Relaxed structures from a DFT study of these cases:
- an O vacancy with 2 Al in place of 2 Hf beside it near the interface of amorphous HfO2 on amorphous InGaZnO4
- an O vacancy near the interface of amorphous HfO2 on amorphous InGaZnO4

They can include metastable forms and reference structures, such as a clean host or a free molecule. Learned potentials proposed many of the starting structures, and made any amorphous part.

A periodic cell (Al2Ga20Hf38In20O159Zn20, charge +2), relaxed in HSE06:
259
Lattice="11 0 0 0 11 0 0 0 26.3517" pbc="T T T"
O 8.019 1.074 0.053
O 6.142 8.441 0.088
In 1.724 9.329 0.322
O 4.341 5.821 0.408
O 5.205 0.164 0.559
Ga 0.853 4.335 0.726
O 3.49 8.357 0.72
O 10.36 5.579 0.791
In 9.652 2.079 1.012
Zn 5.241 2.127 1.066
O 0.21 7.957 1.119
O 7.723 9.818 1.49
O 7.223 5.456 1.595
Zn 7.024 7.525 1.597
O 1.856 5.413 1.937
In 9.731 9.526 1.933
In 4.874 9.644 1.908
O 0.76 10.306 1.913
In 1.908 1.057 2.014
O 0.766 2.855 2.006
Zn 7.305 0.63 2.067
Ga 9.026 5.52 2.198
In 3.652 6.66 2.249
O 3.655 2.188 2.257
O 8.811 7.466 2.338
O 6.637 2.445 2.438
Ga 0.685 6.794 2.487
O 9.246 3.679 2.643
O 9.276 0.852 2.726
O 5.4 7.792 2.755
Zn 2.961 3.837 2.878
Zn 6.248 4.28 2.866
O 3.217 10.493 2.889
O 2.006 7.867 3.119
O 4.54 4.961 3.42
O 5.894 10.882 3.442
O 10.485 5.938 3.603
Ga 1.626 9.647 3.619
Zn 4.282 0.99 3.769
In 0.108 3.864 3.826
Zn 8.16 2.51 3.937
O 10.352 9.298 3.975
O 1.185 0.706 4.131
O 2.012 4.119 4.547
O 7.684 5.996 4.523
In 9.145 7.599 4.556
In 10.185 0.378 4.674
In 5.847 7.23 4.719
O 3.729 6.954 4.927
Ga 6.849 10.418 4.923
O 7.315 8.688 4.985
O 6.784 3.316 5.132
O 10.148 2.737 5.236
O 8.181 0.71 5.296
O 3.756 1.766 5.437
O 2.102 9.553 5.427
In 3.677 4.936 5.478
Ga 7.284 4.875 5.949
In 2.003 0.712 6.103
Zn 5.431 2.228 6.144
Ga 3.029 8.141 6.112
O 5.659 5.717 6.29
O 5.993 0.14 6.406
O 9.899 7.562 6.502
O 10.97 10.782 6.574
O 4.745 8.616 6.741
Zn 0.342 8.851 6.878
Ga 10.545 3.187 6.992
Ga 7.73 1.036 7.149
O 1.828 7.569 7.359
O 3.288 4.598 7.458
O 0.015 4.893 7.487
O 8.323 4.958 7.458
Ga 4.84 10.256 7.548
O 0.937 2.034 7.578
Ga 9.688 6.225 7.71
Zn 5.589 7.106 7.668
O 3.103 10.841 7.727
O 9.156 2.228 7.806
O 6.446 2.273 7.812
Zn 1.724 5.723 7.943
O 8.444 10.663 8.143
In 10.362 0.513 8.5
O 7.188 7.416 8.677
O 0.522 9.678 9.002
Zn 2.01 2.398 9.081
In 7.757 3.489 9.065
Ga 4.235 4.65 9.088
O 4.495 6.611 9.184
O 5.674 10.534 9.16
In 7.511 9.296 9.334
Ga 2.318 10.132 9.258
O 10.152 6.952 9.418
Zn 5.539 1.562 9.507
O 3.863 2.835 9.56
O 6.041 4.591 9.729
O 2.434 5.507 9.887
O 3.582 9.055 9.997
O 2.137 0.647 10.249
O 9.265 4.045 10.348
In 6.267 6.609 10.445
Ga 3.159 7.252 10.426
Ga 10.841 8.634 10.397
O 10.113 1.049 10.51
O 7.304 1.909 10.468
Ga 9.62 5.787 10.73
O 1.162 2.966 10.834
O 9.083 9.255 10.789
O 1.419 7.793 11.047
Ga 4.899 10.036 11.048
O 6.402 8.845 11.152
Ga 1.686 4.658 11.317
O 4.98 0.942 11.376
In 3.233 2.013 11.545
O 8.067 6.366 11.517
In 8.484 0.431 11.6
Zn 0.731 0.561 11.604
O 0.025 5.265 11.835
O 4.469 6.65 11.844
In 10.235 3.113 11.978
Zn 6.312 2.527 12.082
O 3.143 4.005 12.239
O 0.312 9.775 12.226
In 8.387 8.236 12.693
O 4.195 9.554 12.677
Ga 1.073 8.198 12.896
Ga 4.303 5.172 12.962
O 7.454 1.431 13.12
O 10.685 1.466 13.131
O 5.833 4.103 13.123
O 10.313 7.451 13.137
O 2.455 1.043 13.207
Zn 5.275 8.091 13.201
Zn 7.383 5.405 13.293
O 8.509 10.199 13.438
O 1.866 6.518 13.451
O 9.089 4.363 13.592
O 6.906 7.239 13.72
O 0.732 3.767 13.813
Zn 10.398 10.548 13.829
Hf 10.985 5.645 13.966
Zn 3.176 10.336 14.033
Hf 1.399 2.089 14.565
O 1.765 8.814 14.585
O 4.013 5.347 14.787
Hf 7.409 0.541 14.906
O 4.482 7.985 15.005
O 0.408 0.228 15.344
Hf 2.755 7.017 15.264
O 9.561 6.015 15.411
O 5.713 1.804 15.508
O 8.629 2.155 15.584
O 3.066 2.874 15.611
Hf 5.054 3.728 15.595
Hf 8.659 4.168 15.648
O 5.972 10.265 15.589
O 6.821 4.644 15.719
O 1.092 5.861 15.867
O 3.028 10.884 15.895
O 8.774 10.676 16.152
O 0.631 2.537 16.445
Hf 5.764 8.301 16.498
O 7.662 8.277 16.526
Hf 10.046 1.199 16.7
Hf 1.319 9.784 16.658
Hf 4.762 0.421 16.808
O 10.711 8.367 16.831
O 2.443 8.077 17.017
Hf 10.602 6.359 17.082
O 9.74 4.389 17.362
Hf 2.284 3.108 17.543
O 4.807 3.903 17.605
O 4.748 6.875 17.661
Hf 8.957 9.149 17.712
O 4.945 9.594 17.868
O 10.668 10.686 17.93
O 3.507 1.652 18.146
O 5.958 1.268 18.266
O 8.886 6.997 18.35
O 9.494 1.974 18.45
O 2.269 10.26 18.376
O 2.504 4.931 18.475
Al 4.289 5.403 18.619
Hf 3.422 8.466 18.791
O 8.079 10.611 18.863
O 1.221 2.281 19.039
O 10.951 5.842 19.067
O 7.839 7.663 19.076
Al 5.371 2.764 19.197
Hf 10.27 3.738 19.308
O 1.631 7.93 19.67
Hf 9.836 0.452 19.773
Hf 2.648 0.761 19.788
O 9.994 8.933 19.913
O 4.792 4.311 20.042
O 3.804 6.64 19.965
Hf 6.664 0.464 20.065
O 6.972 2.567 20.168
O 8.822 4.804 20.232
Hf 1.66 5.926 20.21
Hf 9.362 6.856 20.385
O 4.692 1.472 20.473
O 3.538 9.839 20.465
O 0.725 0.115 20.661
O 9.931 2.303 20.819
O 0.688 4.17 20.816
Hf 0.68 9.071 21.071
O 8.372 0.309 21.224
O 2.504 2.031 21.508
O 6.194 9.956 21.462
O 0.161 7.013 21.57
Hf 7.843 3.627 21.712
Hf 4.592 5.645 21.707
O 8.175 7.686 21.818
Hf 0.61 2.426 21.938
O 6.536 5.184 22.03
O 2.508 5.838 22.045
Hf 4.304 9.319 22.288
Hf 8.076 9.639 22.4
Hf 4.327 2.183 22.464
O 5.122 7.432 22.521
O 2.208 8.682 22.477
O 10.215 9.484 22.601
O 8.837 5.242 22.816
O 4.191 0.222 22.939
O 6.391 2.458 22.866
O 4.179 4.162 23.09
O 9.003 2.725 23.23
Hf 7.34 6.609 23.397
Hf 1.567 6.979 23.39
O 0.714 0.846 23.491
O 0.604 3.443 23.631
O 7.268 8.687 24.021
O 8.612 10.992 24.047
O 3.405 2.07 24.417
Hf 9.761 4.366 24.36
Hf 10.543 10.406 24.402
Hf 7.582 1.887 24.476
O 0.126 6.047 24.502
O 4.093 9.238 24.501
O 6.21 0.336 24.649
O 3.051 6.403 24.583
O 5.85 5.946 24.73
O 0.725 8.644 24.899
Hf 4.22 0.201 25.033
Hf 1.283 2.017 25.069
O 8.563 6.357 25.099
Hf 3.955 4.409 25.153
O 8.164 3.631 25.419
Hf 4.614 7.458 25.464
Hf 10.197 7.259 25.812
O 9.371 9.199 25.849
Hf 7.406 9.992 25.757
O 5.441 3.307 25.916
O 10.902 0.719 25.959
O 10.734 3.241 25.971
O 2.256 3.742 26.004
Zn 6.817 4.825 26.147
O 2.448 0.35 26.186

A periodic cell (Al2Ga20Hf38In20O159Zn20, charge +1, net moment 1 μB), relaxed in HSE06:
259
Lattice="11 0 0 0 11 0 0 0 26.3517" pbc="T T T"
O 7.944 1.171 0.035
O 6.066 8.5 0.151
In 1.681 9.377 0.313
O 5.175 0.183 0.531
O 4.319 5.85 0.468
Ga 0.773 4.392 0.713
O 3.416 8.368 0.732
O 10.324 5.672 0.88
Zn 5.194 2.139 1.046
In 9.608 2.145 0.979
O 0.134 8.03 1.133
O 7.681 9.894 1.503
O 7.157 5.468 1.63
Zn 6.927 7.513 1.623
In 4.837 9.649 1.875
In 9.674 9.56 1.931
O 0.7 10.351 1.904
In 1.855 1.085 1.968
O 0.68 2.868 1.972
O 1.787 5.413 1.974
Zn 7.252 0.684 2.064
O 3.599 2.207 2.241
Ga 8.953 5.563 2.236
In 3.59 6.67 2.294
O 8.726 7.503 2.345
O 6.58 2.479 2.405
Ga 0.6 6.814 2.466
O 9.22 0.945 2.734
O 9.199 3.73 2.659
O 5.327 7.812 2.813
Zn 2.916 3.85 2.898
Zn 6.18 4.29 2.898
O 3.179 10.495 2.86
O 1.931 7.88 3.113
O 5.845 10.903 3.42
O 4.478 4.942 3.463
O 10.424 5.98 3.64
Ga 1.604 9.666 3.615
Zn 4.217 0.991 3.743
In 0.062 3.899 3.811
Zn 8.13 2.502 3.884
O 10.265 9.324 3.971
O 1.191 0.645 4.139
O 7.61 6.009 4.523
O 1.957 4.072 4.576
In 9.075 7.621 4.556
In 10.164 0.405 4.651
In 5.754 7.232 4.789
O 3.636 6.873 4.934
Ga 6.813 10.408 4.877
O 7.253 8.676 5.001
O 6.75 3.292 5.073
O 10.181 2.682 5.213
O 8.15 0.672 5.295
O 3.717 1.741 5.434
O 2.048 9.463 5.449
In 3.6 4.872 5.56
Ga 7.222 4.847 5.902
In 2.005 0.636 6.128
Zn 5.415 2.166 6.104
Ga 2.965 8.039 6.147
O 5.602 5.655 6.317
O 5.937 0.074 6.367
O 9.871 7.513 6.495
O 10.936 10.751 6.531
O 4.721 8.461 6.747
Zn 0.341 8.802 6.806
Ga 10.611 3.07 6.968
Ga 7.709 0.953 7.139
O 8.309 4.903 7.39
O 1.775 7.438 7.383
O 0.038 4.779 7.479
Ga 4.841 10.13 7.51
O 0.979 1.939 7.612
O 3.27 4.553 7.573
Ga 9.726 6.106 7.623
O 6.448 2.224 7.734
O 3.102 10.7 7.726
O 9.175 2.168 7.782
Zn 5.506 6.96 7.788
Zn 1.713 5.63 8.135
O 8.416 10.593 8.156
In 10.366 0.395 8.462
O 7.149 7.261 8.747
In 7.786 3.464 8.913
O 0.541 9.539 8.866
O 5.709 10.381 9.088
Zn 1.994 2.263 9.188
Ga 4.192 4.526 9.252
O 4.48 6.429 9.331
In 7.514 9.162 9.328
Ga 2.324 9.984 9.278
O 10.175 6.697 9.371
Zn 5.493 1.406 9.47
O 3.903 2.685 9.542
O 6.092 4.466 9.9
O 3.588 8.878 9.992
O 2.351 5.412 10.132
Ga 10.836 8.353 10.112
O 2.146 0.47 10.294
O 7.192 1.945 10.281
O 10.107 0.952 10.417
O 8.93 4.002 10.639
In 6.296 6.519 10.596
Ga 3.122 7.127 10.602
O 9.216 9.054 10.658
Ga 9.573 5.716 10.831
O 1.323 2.766 10.966
O 1.346 7.915 11.08
O 6.398 8.724 11.147
Ga 4.862 9.861 11.06
O 5.029 0.681 11.308
In 8.338 0.644 11.352
Zn 0.658 0.63 11.583
In 3.378 1.856 11.578
Zn 6.84 3.348 11.667
Ga 1.703 4.416 11.656
O 8.144 6.485 11.688
O 10.966 5.198 11.908
O 4.507 6.675 11.963
O 3.49 3.909 12.138
In 9.889 3.225 12.438
In 8.52 8.451 12.62
O 0.287 9.972 12.576
O 4.123 9.415 12.71
O 7.968 2.147 12.884
O 6.264 4.615 12.96
Ga 4.511 5.105 12.991
Ga 1.033 8.347 12.956
O 8.091 10.507 13.008
O 10.792 1.572 13.216
Zn 5.408 8.115 13.228
O 2.647 1.071 13.343
O 1.98 6.691 13.394
O 10.358 7.508 13.352
O 1.176 3.925 13.598
Zn 7.666 5.793 13.742
Zn 10.233 10.74 13.934
O 9.404 4.574 13.989
O 7.13 7.704 13.976
Hf 0.184 5.743 14.092
Zn 3.292 10.353 14.111
Hf 1.433 2.146 14.497
Hf 7.396 1.026 14.594
O 1.845 8.832 14.741
O 4.231 5.347 14.816
O 4.688 8.066 15.146
O 5.707 2.304 15.169
Hf 2.955 7.065 15.186
O 8.917 10.858 15.386
O 0.639 0.298 15.519
O 7.394 5.038 15.606
O 6.086 10.743 15.587
O 8.417 2.314 15.742
O 1.592 5.676 15.75
O 0.015 2.742 15.899
Hf 5.587 4.256 15.912
O 10.171 6.014 15.897
O 2.827 2.615 15.969
O 3.301 10.801 16.003
Hf 9.314 4.158 16.133
Hf 6.097 8.838 16.265
Hf 9.97 1.109 16.555
Hf 4.551 1.26 16.581
Hf 1.401 9.754 16.65
O 7.86 7.986 16.817
O 6.022 6.048 17.052
O 2.462 7.78 17.115
O 10.89 8.287 17.143
Hf 0.597 6.378 17.387
Hf 1.814 3.277 17.627
O 5.253 3.408 17.61
O 10.973 4.306 17.595
Al 7.67 6.347 17.684
O 8.511 4.793 17.864
O 10.537 10.625 17.864
O 5.146 8.791 17.962
O 5.598 0.79 18.181
Hf 9.172 8.874 18.164
O 9.379 2.072 18.264
O 2.339 10.226 18.347
O 3.399 2.104 18.449
O 2.126 5.134 18.483
O 8.073 10.504 18.654
O 0.968 1.927 18.797
Hf 3.429 8.418 18.947
O 8.242 7.215 19.109
Al 5.039 2.671 19.271
Hf 9.95 3.875 19.3
O 10.667 6.092 19.315
Hf 9.808 0.564 19.626
O 1.506 7.912 19.683
Hf 2.577 0.737 19.752
Hf 6.515 0.318 19.907
O 6.801 2.384 20.013
O 3.796 6.738 20.085
O 9.929 8.917 20.054
Hf 1.571 5.934 20.311
O 4.59 1.248 20.488
O 8.604 4.774 20.476
O 3.414 9.789 20.514
O 0.628 0.107 20.645
O 9.825 2.293 20.719
O 4.65 3.832 20.676
O 0.542 4.149 20.709
Hf 9.28 6.692 20.852
O 8.302 0.252 21.022
Hf 0.64 9.098 21.139
O 2.341 2.07 21.39
O 6.093 9.983 21.471
Hf 7.397 3.549 21.583
Hf 4.504 5.663 21.713
O 0.164 7.062 21.767
O 7.944 7.869 21.813
Hf 0.459 2.418 21.866
O 6.487 5.286 22.115
O 2.436 5.841 22.127
Hf 4.168 2.333 22.327
Hf 4.242 9.371 22.35
Hf 7.995 9.785 22.396
O 2.152 8.728 22.551
O 10.125 9.533 22.645
O 5.051 7.466 22.719
O 8.933 5.731 22.804
O 4.066 0.295 22.919
O 6.186 2.437 22.868
O 8.71 2.977 23.067
O 4.103 4.26 23.207
O 0.596 0.912 23.461
O 0.411 3.49 23.543
Hf 7.214 6.782 23.458
Hf 1.51 7.031 23.474
O 8.551 0.166 24.008
O 7.192 8.824 24.072
Hf 9.64 4.494 24.249
O 3.244 2.147 24.354
Hf 10.446 10.481 24.42
Hf 7.442 1.999 24.471
O 6.132 0.413 24.635
O 0.069 6.089 24.597
O 4.024 9.329 24.55
O 2.975 6.444 24.686
O 5.801 5.999 24.811
O 0.641 8.704 24.921
Hf 4.131 0.323 24.979
Hf 1.181 2.129 25.013
Hf 3.912 4.456 25.204
O 8.449 6.441 25.185
O 8.106 3.73 25.366
Hf 4.543 7.514 25.468
Hf 10.105 7.325 25.845
O 9.287 9.297 25.848
Hf 7.296 10.091 25.787
O 5.426 3.278 25.86
O 10.633 3.378 25.919
O 10.833 0.832 25.952
O 2.175 3.794 25.999
O 2.38 0.411 26.177
Zn 6.771 4.885 26.17

A periodic cell (Al2Ga20Hf38In20O159Zn20), relaxed in HSE06:
259
Lattice="11 0 0 0 11 0 0 0 26.3517" pbc="T T T"
O 7.798 1.069 0.012
O 5.977 8.425 0.123
In 1.639 9.311 0.269
O 4.301 5.745 0.432
O 5.102 0.115 0.499
Ga 0.756 4.352 0.726
O 3.361 8.274 0.694
In 9.419 2.182 0.886
O 10.299 5.628 0.919
Zn 5.199 2.076 1.012
O 0.107 7.995 1.117
O 7.61 9.804 1.495
Zn 6.92 7.5 1.607
O 7.127 5.428 1.659
In 4.795 9.568 1.833
In 1.823 1.049 1.946
In 9.646 9.581 1.895
O 0.689 10.308 1.866
O 0.734 2.871 2.002
O 1.781 5.394 1.954
Zn 7.221 0.607 2.051
O 3.604 2.149 2.195
O 6.609 2.438 2.322
Ga 8.917 5.531 2.285
In 3.584 6.6 2.268
O 8.733 7.477 2.293
Ga 0.584 6.78 2.443
O 9.218 0.884 2.64
O 9.192 3.683 2.655
O 5.313 7.757 2.792
O 3.168 10.439 2.82
Zn 2.883 3.774 2.881
Zn 6.172 4.215 2.929
O 1.918 7.834 3.105
O 4.453 4.869 3.432
O 5.829 10.856 3.38
O 10.42 5.949 3.64
Ga 1.604 9.617 3.594
Zn 4.199 0.931 3.707
Zn 8.139 2.433 3.847
In 0.072 3.876 3.804
O 10.279 9.316 3.93
O 1.23 0.591 4.111
O 7.665 5.998 4.463
In 9.117 7.617 4.531
In 10.207 0.39 4.619
O 1.967 4.041 4.575
In 5.784 7.221 4.771
Ga 6.847 10.391 4.814
O 3.67 6.833 4.903
O 7.295 8.663 4.947
O 6.75 3.3 4.973
O 8.188 0.67 5.221
O 10.243 2.618 5.195
O 3.748 1.695 5.402
O 2.096 9.415 5.433
In 3.633 4.835 5.527
Ga 7.281 4.827 5.84
In 2.062 0.576 6.123
Zn 5.451 2.129 6.073
Ga 3.035 7.997 6.137
O 5.988 0.066 6.29
O 5.673 5.641 6.273
O 9.959 7.502 6.445
O 0.002 10.732 6.495
O 4.809 8.418 6.69
Zn 0.438 8.779 6.784
Ga 10.706 3.013 6.945
Ga 7.787 0.916 7.101
O 8.418 4.871 7.286
O 0.144 4.73 7.404
O 1.856 7.38 7.369
O 3.354 4.466 7.533
Ga 9.843 6.065 7.539
Ga 4.947 10.091 7.456
O 1.074 1.894 7.62
O 6.545 2.207 7.653
O 3.207 10.643 7.709
O 9.262 2.128 7.753
Zn 5.643 6.925 7.776
Zn 1.807 5.571 8.131
O 8.531 10.55 8.075
In 10.464 0.353 8.45
In 7.869 3.454 8.837
O 7.25 7.218 8.758
O 0.718 9.537 8.822
O 5.867 10.376 8.973
Zn 2.115 2.237 9.191
Ga 4.321 4.503 9.188
O 4.541 6.42 9.248
O 10.363 6.654 9.266
In 7.617 9.135 9.28
Ga 2.498 9.983 9.316
Zn 5.573 1.3 9.466
O 4.035 2.648 9.55
O 6.201 4.476 9.741
Ga 10.986 8.31 10.012
O 2.459 5.348 10.084
O 3.73 8.908 10.141
O 7.258 1.937 10.23
O 2.27 0.471 10.302
O 10.218 0.949 10.394
O 9.079 3.978 10.541
Ga 3.236 7.086 10.549
O 9.398 9.062 10.547
Ga 9.751 5.687 10.736
In 6.385 6.491 10.675
O 1.467 2.739 10.984
O 1.461 7.885 11.032
O 6.606 8.742 11.12
O 5.124 0.565 11.327
In 8.429 0.67 11.31
Ga 5.024 9.721 11.303
O 8.358 6.506 11.548
Zn 0.766 0.641 11.572
In 3.532 1.849 11.591
Zn 6.946 3.378 11.566
Ga 1.866 4.393 11.645
O 0.13 5.187 11.856
O 4.538 6.701 11.855
O 3.648 3.911 12.176
In 10.018 3.262 12.38
In 8.674 8.444 12.482
O 6.398 4.869 12.571
O 0.512 10.02 12.649
O 8.069 2.216 12.814
Ga 1.179 8.345 12.914
Ga 4.632 5.217 12.954
O 4.489 9.355 13.04
O 8.305 10.52 12.958
O 10.905 1.616 13.196
O 10.531 7.517 13.3
O 2.805 1.104 13.379
O 2.161 6.779 13.461
O 1.351 3.973 13.6
Zn 7.816 5.754 13.642
O 9.573 4.623 13.919
O 7.443 7.635 13.885
Zn 10.275 10.769 13.898
Zn 5.824 8.463 14.024
Hf 0.368 5.784 14.077
Zn 3.395 10.404 14.164
Hf 1.519 2.18 14.482
Hf 7.495 1.197 14.568
O 4.477 5.566 14.781
O 2.029 8.878 14.802
O 5.833 2.472 15.042
Hf 3.173 7.186 15.304
O 9.001 0.011 15.37
O 7.454 4.983 15.442
O 0.699 0.349 15.541
O 6.143 10.933 15.504
O 8.542 2.419 15.739
O 1.76 5.786 15.81
O 10.311 6.072 15.84
O 4.875 8.331 15.771
O 0.151 2.852 15.888
O 2.896 2.684 15.975
O 3.338 10.898 16.04
Hf 9.297 4.307 16.06
Hf 5.696 4.502 16.117
Hf 4.672 1.418 16.372
Hf 10.061 1.223 16.593
Hf 1.481 9.806 16.595
O 7.566 8.068 16.948
Hf 6.066 9.494 17.009
O 10.915 8.328 17.123
O 2.526 7.83 17.214
Hf 0.624 6.422 17.398
O 5.803 5.867 17.502
O 5.321 3.115 17.551
Hf 1.75 3.332 17.557
O 10.893 4.348 17.639
O 8.436 4.901 17.811
Al 7.414 6.407 17.815
O 10.309 10.642 17.857
O 5.426 0.453 17.95
Hf 9.138 8.833 18.105
O 9.252 2.053 18.295
O 2.29 10.236 18.36
O 7.718 10.298 18.432
O 0.891 1.791 18.467
O 2.038 5.197 18.531
O 3.244 2.427 18.674
O 5.157 9.103 18.778
Hf 3.288 8.429 19.08
O 8.205 7.247 19.168
Al 4.945 2.694 19.29
Hf 9.761 3.856 19.266
O 10.538 6.1 19.354
Hf 9.609 0.479 19.636
Hf 2.395 0.82 19.655
O 1.358 7.876 19.69
Hf 6.2 0.057 19.836
O 6.637 2.206 19.928
O 9.877 9.166 19.981
O 3.669 6.775 20.247
Hf 1.397 5.886 20.346
O 4.431 1.142 20.392
O 8.419 4.708 20.499
O 0.477 0.236 20.643
O 9.654 2.215 20.735
O 0.379 4.064 20.651
O 2.947 9.795 20.673
O 4.792 3.798 20.765
O 8.022 0.087 20.873
Hf 9.162 6.607 20.887
Hf 0.602 9.151 21.126
O 2.222 2.118 21.346
Hf 7.058 3.491 21.487
O 5.863 9.882 21.551
Hf 0.311 2.31 21.829
Hf 4.383 5.686 21.814
O 0.035 7.088 21.767
O 7.851 7.846 21.82
O 6.376 5.334 22.132
O 2.267 5.735 22.163
Hf 4.011 2.265 22.33
Hf 4.013 9.341 22.409
Hf 7.836 9.76 22.396
O 10.002 9.562 22.597
O 1.982 8.663 22.655
O 6 2.318 22.834
O 8.874 5.744 22.849
O 3.881 0.263 22.925
O 4.838 7.43 22.914
O 8.382 3.067 23.094
O 3.99 4.204 23.21
O 0.525 0.841 23.452
O 0.205 3.388 23.519
Hf 7.167 6.74 23.486
Hf 1.361 6.95 23.499
O 8.429 0.141 23.98
O 7.111 8.755 24.085
O 3.148 2.118 24.341
Hf 9.517 4.412 24.263
Hf 10.317 10.435 24.399
Hf 7.214 2.005 24.507
O 6.017 0.318 24.581
O 10.94 6.018 24.628
O 3.874 9.314 24.58
O 2.861 6.364 24.709
O 5.746 5.889 24.795
O 0.509 8.636 24.925
Hf 4.031 0.301 24.987
Hf 1.071 2.078 25.005
Hf 3.876 4.367 25.21
O 8.341 6.329 25.251
Hf 4.464 7.441 25.38
O 8.122 3.586 25.552
O 5.443 3.099 25.71
O 9.188 9.243 25.841
Hf 7.193 10.038 25.775
O 10.692 0.816 25.917
O 10.612 3.36 25.936
Hf 10.013 7.267 25.894
O 2.133 3.727 25.989
O 2.272 0.391 26.158
Zn 6.8 4.908 26.176
